Computed values

[r2SCAN] vanadium selenide (V2Se) (C2/m, no. 12), (1 0 0) face, terminated by Se over V: atom-projected moment m of the V atoms closest to the surface = 1.58 μ_B
[r2SCAN with HSE06 band edges] YP5 (yttrium pentaphosphide) (P21/m, no. 11), missing yttrium atom (remark: further charges may be stable): charge-state transition level (3−/0) referenced to the VBM = 0.56 eV, charge-state transition level (3−/0) under the CBM = 0.14 eV
[HSE06] Al4SbAs3 (P-43m, no. 215), oxygen on the arsenic site: charge-state transition level (−/+) referenced to the VBM = 0.85 eV, charge-state transition level (−/+) under the CBM = 0.51 eV
[r2SCAN+rVV10 with HSE06 band edges] CuSbS3 (R-3, no. 148), tungsten on the antimony site: ZPL energy for hole capture by the 0 charge state = 0.63 eV, relaxation energy E_rel (hole capture, initial charge 0) = 0.08 eV, peak emission energy Eem for hole capture at charge 0 (if radiative) = 0.55 eV, full width at half maximum of the emission band at 300 K for hole capture at charge 0 = 0.15 eV
[r2SCAN] cubic Laves phase EuAl2 (1 0 0), terminated by a half layer of Al over Eu: outward shift δz of outer Al atoms with respect to mid-slab = -0.26 Å
[r2SCAN+rVV10] LaCuSb2 (P4/nmm), (100) surface, ending in LaCuSb2 over LaCuSb2: outward shift δz of outer La atoms with respect to mid-slab = -0.15 Å, outward shift δz of outer Cu atoms with respect to mid-slab = -0.49 Å
[r2SCAN on a learned potential's paths] TmIrSn (P-62m), Tm migration by the vacancy mechanism, path: the easiest that leads in all three directions: 3D migration barrier = 3.02 eV
[DD-RSH-CAM] columbite-type magnesium metavanadate (Pbcn, no. 60), missing oxygen atom, 8d site (0.08, 0.12, 0.6) (remark: further charges may be stable): charge-state transition level (+/2+) referenced to the VBM = 2.05 eV, charge-state transition level (+/2+) under the CBM = 2.44 eV
[r2SCAN+rVV10 with HSE06 band edges] 1T-SnSeS, terbium on the tin site, optimal growth conditions for forming the defect (remark: further charges may be stable): charge-state +1 formation energy (EF at the VB maximum) = 1.93 eV, charge-state 0 formation energy (EF at the VB maximum) = 1.55 eV, charge-state -1 formation energy (EF at the VB maximum) = 2.19 eV
[DD-RSH-CAM] bismuth indium sulfide (Bi4In2S9) (P-3c1, no. 165), hydrogen interstitial (remark: further charges may be stable): charge-state transition level (−/+) referenced to the VBM = 1.21 eV, charge-state transition level (−/+) under the CBM = 0.03 eV
[r2SCAN] MnGa3 intermetallic (P42/mnm, no. 136), (1 0 0) face, terminated by 2 Ga over Mn: WF = 4.14 eV
[HSE06 on a learned potential's paths] mercury cadmium telluride (HgCdTe2) (P-4m2, no. 115), cadmium interstitial migration, ion charge: 2, path: the easiest: Em = 0.57 eV
[r2SCAN+U] La2NiO3F2 (1 1 0) (Cccm, no. 66), terminated by a half layer of Ni over F: depth of empty surface states below the conduction band minimum = 0.91 eV, direction-averaged surface stress (tensile positive) = 1.1 N/m
[r2SCAN] C14 HfAl2 (10-10), terminated by a half layer of Al over 2 Al and Hf2Al: surface energy γ = 1.82 J m-2
[r2SCAN+rVV10] rubidium gold selenide (RbAuSe) (Cmcm, no. 63), (1 0 0) face, terminated by RbAuSe over RbAuSe, from the bulk band edges: ionization potential (IP) = 4.47 eV
[r2SCAN] Mg2Ir5GeB2 (P4/mbm, no. 127), neutral missing iridium atom, Wyckoff 8j, x = 0.07, y = 0.21, z = 0.5, iridium-rich growth: ΔEf = 1.75 eV